DFT results

C3 Ga3 Ti2 V4 [C2/c] by r2SCAN → mean Bader atomic volume of titanium 9.4 Å³, mean Bader atomic volume of vanadium 9.6 Å³, mean Bader atomic volume of gallium 18.8 Å³, mean Bader atomic volume of carbon 11.2 Å³
Na1 Rb3 Se8 U3 [C2/m] by r²SCAN+rVV10 → mean Bader atomic volume of rubidium 29.2 Å³, mean Bader atomic volume of sodium 9.4 Å³, mean Bader atomic volume of uranium 21.2 Å³, mean Bader atomic volume of selenium 39.1 Å³
Al2 Br1 Sr2 [R-3m] by r²SCAN+rVV10 → mean Bader atomic volume of strontium 21.8 Å³, mean Bader atomic volume of aluminum 31.6 Å³, mean Bader atomic volume of bromine 42.5 Å³
C10H16Cl5Cu3N4Se2 [C2/c] by r²SCAN+rVV10 → mean Bader atomic volume of nitrogen 11.4 Å³, mean Bader atomic volume of hydrogen 6.0 Å³, mean Bader atomic volume of copper 15.3 Å³, mean Bader atomic volume of carbon 9.4 Å³, mean Bader atomic volume of selenium 26.3 Å³, mean Bader atomic volume of chlorine 29.5 Å³
Cr1 Ni4 Sc1 [F-43m] by r2SCAN → mean Bader atomic volume of scandium 10.2 Å³, mean Bader atomic volume of chromium 12.8 Å³, mean Bader atomic volume of nickel 13.4 Å³
In2 Sn2 Y1 [Cmcm] by r2SCAN → mean Bader atomic volume of yttrium 17.3 Å³, mean Bader atomic volume of indium 26.2 Å³, mean Bader atomic volume of tin 30.2 Å³
C₈H₁₈O₁₂U [P-1] by r²SCAN+rVV10 → mean Bader atomic volume of uranium 14.5 Å³, mean Bader atomic volume of hydrogen 4.7 Å³, mean Bader atomic volume of carbon 7.7 Å³, mean Bader atomic volume of oxygen 16.1 Å³
Ir1 Mg17 Zn11 [Cm] by r2SCAN → mean Bader atomic volume of magnesium 7.6 Å³, mean Bader atomic volume of iridium 44.5 Å³, mean Bader atomic volume of zinc 31.6 Å³
Au1 Ba6 Pd1 Pt1 [P-31c] by r2SCAN → mean Bader atomic volume of barium 43.4 Å³, mean Bader atomic volume of palladium 45.5 Å³, mean Bader atomic volume of platinum 46.5 Å³, mean Bader atomic volume of gold 55.2 Å³
Al3 Ba8 [P-1] by r2SCAN → mean Bader atomic volume of barium 38.1 Å³, mean Bader atomic volume of aluminum 61.8 Å³
RbMnP2S7 [C2] by r²SCAN+rVV10 → mean Bader atomic volume of rubidium 28.3 Å³, mean Bader atomic volume of manganese 10.3 Å³, mean Bader atomic volume of phosphorus 9.9 Å³, mean Bader atomic volume of sulfur 29.1 Å³
Ir2 Ti3 Zn3 [P-62m] by r2SCAN → mean Bader atomic volume of titanium 10.0 Å³, mean Bader atomic volume of iridium 22.2 Å³, mean Bader atomic volume of zinc 16.9 Å³